Calculated properties

Compound  Space group  System  Theory  Remark  Result
tetragonal beryllium telluride  P4₂/mnm  uniaxial [110] strain of -2%  r2SCAN meta-GGA  -  volume 23.6 Å³/atom
orthorhombic AlZnCa₂  Cmcm  -  DFT (PBEsol)  -  elastic Debye temperature 317.5 K
monoclinic AgBaI₃  C2/m  -  r2SCAN meta-GGA  -  static dielectric constant 8.2
CdGa4P4Se  R3m  +1% uniaxial strain along [0001]  MACE-MPA-0 (machine-learned potential)  -  volume 22.5 Å³/atom
rhombohedral AlAuS₂  R3̄m  -  TASK  -  calculated smallest direct gap 3.297 eV
In2TaAsO8  Cmmm  -  DFT (PBEsol)  -  calculated smallest direct gap 0.996 eV
orthorhombic MoTa₇  Cmmm  ε_biax = -1.6% in the (010) plane  DFT (PBEsol)  -  density of states within about 0.2 eV of the Fermi level 1.148 states/eV per atom; energy relative to the unstrained cell 8.411 meV/atom; mean in-plane stress, positive in tension -5.013 GPa
triclinic InAlAu₂Pd₈  P1̄  -  DFT (PBEsol)  -  density of states within about 0.4 eV of the Fermi level 0.627 states/eV per atom; shear modulus (Hill average) 47.11 GPa; Young's modulus (Hill average) 130.2 GPa; highest zone-centre vibration of the computed cell 217.8 cm⁻¹; energy of mixing from Pd4AuIn and Pd4AuAl in the C2/m structure 4.155 meV/atom; Poisson's ratio (Hill average) 0.382
vacancy-ordered double perovskite cesium hexachloroplumbate(IV)  -  -  HSE06 hybrid DFT  -  calculated band gap 2.85 eV
rhombohedral InRbCs₂F₆  R3̄  -  DFT (PBEsol)  without LO-TO splitting  highest zone-center phonon 475 cm-1
orthorhombic Pd₂Nb  Immm  ε_biax = -2% in the (100) plane  HSE06 hybrid DFT  -  lowest optical phonon at the zone centre (negative if imaginary) 145.2 cm⁻¹
orthorhombic GaLaOSe₂  Pbcm  -  MACE-MPA-0 (machine-learned potential)  -  shear modulus (Hill average) 30.99 GPa; Young's modulus (Hill average) 80.60 GPa; highest zone-centre vibration of the computed cell 621.8 cm⁻¹; Poisson's ratio (Hill average) 0.300; longitudinal speed of sound in a polycrystal 4.207 km/s; transverse speed of sound in a polycrystal 2.247 km/s
cubic Cu₃V  Pm3̄m  -  r2SCAN meta-GGA  -  volume 12.6 Å³/atom
tetragonal LaNaGeO₄  P4/nmm  -  r2SCAN meta-GGA  without LO-TO splitting  highest zone-center phonon 855 cm-1
Ni3In  P63/mmc  -1.6% uniaxial strain along [1-100]  r2SCAN+rVV10  -  density of states within about 0.2 eV of the Fermi level 0.846 states/eV per atom; spin polarisation near the Fermi level -61.34 %; largest spin moment on one atom 0.338 μB; energy relative to the unstrained cell 1.809 meV/atom; uniaxial stress, positive in tension -2.911 GPa
cubic lutetium dihydride  -  +1.5% shear, axes [001] and [110]  AM05  -  density of states within about 0.2 eV of the Fermi level 0.191 states/eV per atom; mean Fermi velocity 7.237 10⁵ m/s; energy relative to the unstrained cell 0.547 meV/atom; shear stress 1.173 GPa
Nb5Pd  Cmmm  -  optPBE-vdW  -  calculated band gap 0.00 eV
tetragonal ZnPbTe₂  P4̄m2  in the HgZnTe₂ lattice  HISS  -  calculated smallest direct gap 1.148 eV
NiAs-type MgSe  P63/mmc  +0.75% biaxial strain in the (0001) plane  r2SCAN meta-GGA  -  lowest optical phonon at the zone centre (negative if imaginary) 124.5 cm⁻¹; mean lattice thermal conductivity at 300 K 4.447 W/(m K); lattice thermal conductivity across the c axis at 300 K 3.894 W/(m K); lattice thermal conductivity along the c axis at 300 K 5.554 W/(m K); mean lattice thermal conductivity at 300 K with a single isotope of each element 4.583 W/(m K)
orthorhombic AlNiHf₂  Pmm2  -  r2SCAN meta-GGA  -  calculated band gap 0.00 eV
trigonal AlVC₂  P3m1  -  r2SCAN meta-GGA  -  formation energy -0.06 eV/atom
orthorhombic HfZn₂O₄  Imma  -  DFT (PBEsol)  -  static dielectric constant 18.0
rhombohedral ZrNbCN  R3m  -  PBEsol+SOC  -  density of states within about 0.2 eV of the Fermi level 0.337 states/eV per atom; mean Fermi velocity 6.546 10⁵ m/s
monoclinic ZnCdMgO₃  P2₁/m  -  MVS  -  calculated band gap 1.93 eV